First-principles data

formula  space group  case  theory  remark  result
Mn impurity at the Σ7 (321)[-111] symmetric tilt grain boundary of face-centered cubic Cu  -  substituting on the most compressed Cu site, one solute atom per 0.96 nm²  r2SCAN meta-GGA  this method missed its lab check  segregation energy from a substitutional site in bulk Cu (negative if bound) 0.26 eV
gas-phase reaction InCl2(acac) → InCl(acac) + Cl  -  acac: acetylacetonato  a collision-limit estimate on r²SCAN-D4//PBE0-D3(BJ)  not checked against measurements  log10 of an upper bound on the high-pressure rate constant in s⁻¹ (200 °C) -24.8; log10 of an upper bound on the high-pressure rate constant in s⁻¹ (300 °C) -17.4; log10 of an upper bound on the high-pressure rate constant in s⁻¹ (400 °C) -12.2
gas-phase activation of CH4 by Ir(acac)(CO)2 to give the oxidative-addition product IrH(acac)(CH3)(CO)2  -  acac: acetylacetonate  transition-state theory with Eckart tunneling on ωB97M-V//ωB97X-D3(BJ)  this method missed its lab check on rates; may be far slower at low pressure  log10 of the reaction probability per collision (100 °C, high-pressure limit) -26.0; log10 of the reaction probability per collision (200 °C, high-pressure limit) -21.2; log10 of the reaction probability per collision (300 °C, high-pressure limit) -18.0; log10 of the reaction probability per collision (400 °C, high-pressure limit) -15.8
1L H-MoSTe (S-Mo-Te, S side down) on 1L WSe2 in the AbA BaB configuration  -  sites lettered from the bottom, anions in capitals, strained to a common lattice  rev-vdW-DF2  not checked against measurements  valence band maximum relative to the vacuum above -3.888 eV; conduction band minimum relative to the vacuum above -3.526 eV
surface reaction Al(N(CH3)2)3(ads) + RuCl2(CO)3(ads) → Al(N(CH3)2)3Cl(ads) + RuCl(CO)3(ads) on Al-terminated RuAl(100)  -  -  harmonic transition-state theory on optB88-vdW//rev-vdW-DF2  the same calculation in rev-vdW-DF2 missed its lab check on barriers; close to its periodic image, so may depend on the cell's size; further bonds break past the saddle  log10 of the forward rate constant in s⁻¹ (200 °C, per site at unit coverages) 1.1; log10 of the forward rate constant in s⁻¹ (300 °C, per site at unit coverages) 3.0; log10 of the forward rate constant in s⁻¹ (400 °C, per site at unit coverages) 4.3; log10 of the backward rate constant in s⁻¹ (300 °C, per site at unit coverages) -1.7
gas-phase reaction Si(OCH3)3(CH2CH2CH3) + HOSiH2OSiH2OH → Si(OCH3)2(CH2CH2CH3)(OSiH2OSiH2OH) + CH3OH  -  second reactant: a molecular model of a pair of neighbouring silanols; surface modeled: silica  transition-state theory with Eckart tunneling on PBE0-D3(BJ)//ωB97X-D3(BJ)  not checked against measurements; a proton relay through the neighboring OH wasn't searched, and can be far lower  log10 of the rate constant in cm³ molecule⁻¹ s⁻¹ (100 °C, high-pressure limit) -24.7; log10 of the rate constant in cm³ molecule⁻¹ s⁻¹ (200 °C, high-pressure limit) -23.2; log10 of the rate constant in cm³ molecule⁻¹ s⁻¹ (300 °C, high-pressure limit) -22.2; log10 of the rate constant in cm³ molecule⁻¹ s⁻¹ (400 °C, high-pressure limit) -21.4
gaseous CF3CF=CH2  -  name: 2,3,3,3-tetrafluoropropene  ωB97M-V//ωB97X-D3(BJ)  not checked against measurements; the ion is at best metastable  anion vertical detachment energy 0.58 eV
amorphous oxide with a metal composition of In:Ga:Zn = 2:1:2  -  O atom (bonded to 1 In and 3 Zn; 3.50 Å from the defect) at an O vacancy holding two H (charge 0; as two H on metals; the missing O was bonded to 1 In, 1 Ga and 2 Zn; nearest metals Zn at 2.0 Å, Zn at 2.0 Å, Ga at 2.5 Å, In at 2.8 Å and Zn at 3.1 Å)  r2SCAN meta-GGA  not checked against measurements; a learned potential made the glass; includes a lasting rearrangement of the glass; with the core hole its sign may differ  initial-state O 1s binding-energy shift (relative to its element's mean in the defect-free film) 0.38 eV; initial-state O 1s binding-energy shift (relative to the same atom without the defect) 0.23 eV
free sheet of graphene  -  one impact of a neutral 25 eV Ar atom, incident along the normal, on a line that passes 1.10 Å from C at the top and 1.11 Å from C at the top, slab at 0 K, depths below the host's highest atom, negative above it  r²SCAN molecular dynamics  one trajectory, not a mean  kinetic energy of the slab (at 1.2 fs) 0.00 eV; kinetic energy of the slab (at 7.1 fs) 0.00 eV; kinetic energy of the slab (at 13.2 fs) 0.11 eV; kinetic energy of the slab (at 20.2 fs) 2.27 eV; kinetic energy of the slab (at 22 fs) 3.59 eV; kinetic energy of the slab (at 48.9 fs) 11.30 eV
isolated HfO2(011) slab of 8 cation layers cleaved from the bulk polar orthorhombic Pmn21 phase  -  indexed on a 3.4 × 5.1 × 3.8 Å cell, bare, faces named by its polarization as cut  PBEsol on r²SCAN+rVV10 geometries  not checked against measurements; the film left that phase as it relaxed, and what it became depends on the search; the phase may yet survive in DFT; a lower form may have been missed  excess energy per surface area (mean of both faces, relative to the crystal) 0.668 J/m²; energy relative to the bulk monoclinic (P21/c) phase 228.3 meV per cation; vacuum level at the polarization's positive face minus that at its negative face 0.00 eV
CuAl2  #140  chlorine interstitial (Cl_i)  LAK + defect scattering theory  not checked against measurements  residual resistivity in the dilute limit (averaged over directions) 13.1 μΩ cm per at.%
gaseous [SrH2]2  -  -  PBE0-D3(BJ)  -  dipole moment 11.11 D; HOMO energy -4.82 eV; calculated HOMO-LUMO gap 3.05 eV; zero-point energy 49.3 kJ/mol; standard entropy at 298 K 311 J/(mol K); harmonic wavenumber of the strongest infrared band 1020 cm-1
Ru(HO2)2(H2O)4²⁺ (aq)  -  octahedral, singlet, ligand bound by 2 O, protonated at O ×2; ligand, in any protonation state: peroxide  ωB97M-V/SMD//B3LYP-D4 with no outer waters  -  intrinsic atomic orbital charge on Ru 1.48 e; mean intrinsic atomic orbital charge per HO2 ligand -0.19 e; mean intrinsic atomic orbital charge per water ligand 0.22 e; intrinsic atomic orbital charge on the most positive H 0.454 e
amorphous oxide with a metal composition of In:Ga:Zn = 5:1:6  -  Zn atom (neighbours O at 1.93, 1.96, 1.99 and 2.02 Å; nearest metal Zn at 2.76 Å), defect-free, quenched sample 3  r²SCAN ΔSCF  not checked against measurements; a learned potential made the glass  core-level Zn 2p binding-energy shift (relative to its element's mean in the defect-free film) -0.09 eV
AlF3* dissociation to AlF2* + F* on the (110) face of the γ phase of TiAl, Al-terminated  -  -  rev-vdW-DF2  -  Al-F distance in the transition state (breaking bond) 3.05 Å; magnitude of the transition state's imaginary frequency (rigid slab) 121 cm-1; net Bader charge on the adsorbate in the transition state -1.61 e; zero-point correction to the forward barrier -0.03 eV
amorphous InGaZnO4 of low density (5.24 g/cm³)  -  O atom (bonded to 1 Ga and 3 Zn; to 1 Ga and 2 Zn without the defect; 3.22 Å from the defect) at an O vacancy (charge 0; the missing O was bonded to 1 In, 2 Ga and 1 Zn; nearest metals Zn at 1.7 Å, Ga at 1.8 Å, Ga at 1.9 Å, In at 2.5 Å and Zn at 3.7 Å)  LAK on r²SCAN geometries  such values missed their lab check; a learned potential made the glass; the sign means little, as η is near 1  quadrupole coupling C_Q of ¹⁷O -1.42 MHz
β-Si3N4  #176  silicon-hydrogen pair (Si_N–H_i), in its lowest form at each charge  r2SCAN meta-GGA  the pair may not be bound; not checked against measurements  transition level above valence band (0/-2) 3.86 eV; pressure coefficient of the transition level's height above the valence band (0/-2) -9 meV/GPa; pressure coefficient of the transition level's depth below the conduction band (0/-2) 23 meV/GPa
vapor-phase conversion of MoCl4 to Mo(CH3N(CH3)NH)Cl3 by protonolysis with (CH3)2NNH2 (byproduct HCl)  -  -  transition-state theory with Eckart tunneling on ωB97M-V//ωB97X-D3(BJ)  this method missed its lab check on rates; overstated, as the saddle lies below the reactants  log10 of the reaction probability per collision (100 °C, high-pressure limit) -1.7; log10 of the reaction probability per collision (200 °C, high-pressure limit) -2.6; log10 of the reaction probability per collision (300 °C, high-pressure limit) -3.1; log10 of the reaction probability per collision (400 °C, high-pressure limit) -3.4
single Se atom adsorbed on a suspended 2H-WS2 monolayer  -  -  HSE06 hybrid DFT  not checked against measurements  binding energy of the free neutral atom to the sheet (positive if bound) 0.98 eV
the reaction AlH3Br* → AlH2Br* + H* on Mo(110)  -  -  RPBE//rev-vdW-DF2  this method puts whole depositions too far uphill; a bond is so stretched that an adsorbate may be little more than its pieces  reaction energy (each species adsorbed separately) -0.46 eV
amorphous Al2O3 with 7.2 OH per nm²  -  reaction O-H* + GaMe3 → O-GaMe2* + CH4 (GaMe3 = trimethylgallium) at a full inhibitor layer of (dimethylamino)trimethylsilane (bound by SiMe3(NMe2) + H* → SiC3H9* + C2H7N; 2.7 per nm²), 1.11 nm² cell, gas at 10 Pa  transition-state theory on r²SCAN+rVV10  not checked against measurements; one patch of a glass that a learned potential made; the slab has a lower form; with estimated vibrations  log10 of the rate constant of desorption of the gaseous product in s⁻¹ (250 °C) 11.9; log10 of the reaction probability per collision (250 °C) -9.2
Al adatom on a free-standing 1T-HfSe2 monolayer with a nearest-neighbour Se divacancy across the layer, one vacancy in the top and one in the bottom face  -  -  RPBE on r²SCAN+rVV10 geometries  not checked against measurements; the empty opening is metastable  barrier to pass through the sheet from where it lands 0.75 eV
vacancy-compensated Ba-doped Pca2₁ Hf0.5Zr0.5O2, Ba on 3.12% of cation sites and vacancies on 1.56% of O sites  -  (111) film at -1% biaxial strain, one quasi-random Zr16Hf15BaO63 cell  r²SCAN+rVV10  -  volume per cation site 33.40 Å³; mean polar displacement of the anions from their fluorite sites 0.298 Å; mean in-plane stress (positive if tensile) -4.1 GPa
gaseous Ni(NH2)2  -  name: diamidonickel  ωB97M-V without VV10//ωB97X-D3(BJ)  not checked against measurements  mean static electronic polarizability 7.80 Å³